Simulation summary

Ga1 Ge1 Mn1 (I4/mmm), neutral Ge-site vacancy (VGe), 30-atom cell, μi = μi(pure element) | r2SCAN | formation energy E_f: 1.38 eV
ordered Zr₀.₅Ti₀.₅Pd₇ (P4/mmm), neutral Pd-site vacancy (VPd) (site 5 of 5), 32-atom cell, μi = μi(pure element) | PBEsol | formation energy E_f: 1.78 eV
ordered AlAs₀.₄Sb₀.₆ (Cm), neutral Al-site vacancy (VAl) (site 2 of 5), 70-atom cell, μi = μi(pure element) | MS1 (remark: doubtful: it includes the strain energy of another functional's geometry) | formation energy E_f: 4.00 eV
Hf4 In1 Te8 (R-3m), neutral In-site vacancy (VIn), 52-atom cell, μi = μi(pure element) | PET-OMAD-S (machine-learned potential) | formation energy E_f: -0.07 eV
Hf6 In2 Pt1 (P-62m), neutral B at an interstitial site (Bᵢ), 27-atom cell, μi = μi(pure element) | r2SCAN | formation energy E_f: 0.26 eV
ordered Mg₀.₅Zn₀.₅Se₀.₅Te₀.₅ (R3m), neutral Zn-site vacancy (VZn), 28-atom cell, μi = μi(pure element) | HSE06 (remark: doubtful: it includes the strain energy of another functional's geometry) | formation energy E_f: 3.74 eV
Au2 Ca1 Mg4 (P4₂/mnm), neutral Mg-on-Au antisite defect (MgAu), 28-atom cell, μi = μi(pure element) | HSE06 (remark: doubtful: it includes the strain energy of another functional's geometry) | formation energy E_f: 2.14 eV
Se10 Sn2 Ti1 Zr2 (C2/m), neutral Ti-on-Zr antisite defect (TiZr), 30-atom cell, μi = μi(pure element) | MACE-MPA-0+D3(BJ) (machine-learned potential) | formation energy E_f: 0.69 eV
Ni3 Y1 Zn2 (Cmmm), neutral O at an interstitial site (Oᵢ), 36-atom cell, μi = μi(pure element) | PBEsol | formation energy E_f: -1.44 eV
Ga1 Pd2 Sc2 (Immm), neutral Ga-on-Pd antisite defect (GaPd), 30-atom cell, μi = μi(pure element) | PBEsol | formation energy E_f: 0.74 eV
Au4Zn3In (P4/mmm), neutral Zn vacancy (site 2 of 3), 32-atom cell, from the pure elements | LDA (remark: doubtful: it includes the strain energy of another functional's geometry) | formation energy E_f: 1.25 eV
MgAu14Al (P4/mmm), neutral Au vacancy (site 5 of 5), 32-atom cell, from the pure elements | r²SCAN+SOC (remark: doubtful: it includes the strain energy of another functional's geometry) | formation energy E_f: 0.53 eV
Pt3 S8 Sn1, neutral S-site vacancy (VS) (site 2 of 4) in a sheet, 36-atom cell, μi = μi(pure element) | r2SCAN | formation energy E_f: 2.14 eV
Ni2B (Fm-3m), neutral Ni vacancy, 24-atom cell, B-rich | r2SCAN | formation energy E_f: 1.27 eV
ordered Sn₀.₄₃₇₅Ge₀.₃₁₂₅Si₀.₂₅ (P1), neutral Si-site vacancy (VSi) (next to 1 Si and 3 Sn), 32-atom cell, μi = μi(pure element) | PET-MAD-S 1.6+D3(BJ) (machine-learned potential) | formation energy E_f: 1.47 eV
Nb3 W1 (R-3m), neutral Nb-site vacancy (VNb), 32-atom supercell, Nb-rich conditions | HSE06 (remark: doubtful: it includes the strain energy of another functional's geometry) | formation energy E_f: 3.26 eV